crystal, case, theory, remark, mean energy of the second-lowest majority-spin Ti d level in the conduction band (above the valence band edge) [eV], bottom of the second-lowest majority-spin Ti d level in the conduction band (above the valence band edge) [eV], top of the second-lowest majority-spin Ti d level in the conduction band (above the valence band edge) [eV], filling of the second-lowest majority-spin Ti d level in the conduction band [%], share on Ti of the second-lowest majority-spin Ti d level in the conduction band [%]
Zn2SnO4 (P4122) with Ti on 6.25% of the Zn sites (1.5×10²¹ cm⁻³), "periodic array of neutral dopants, site beside 6 O, at the undoped r2SCAN lattice, site symmetry 2, no spin-orbit coupling", TASK on r2SCAN geometries, not checked against measurements, 4.30, 4.19, 4.34, 20, 75